Simulation summary

Calculations on Co₄Pd₅PtNi₂ (P1) (ordered P1 structure with 25% unlike-atom pairs) with HSE (remark: doubtful: it includes the strain energy of another functional's geometry) yield an energy relative to the P1 order with 40% unlike pairs of -5.198 meV/atom.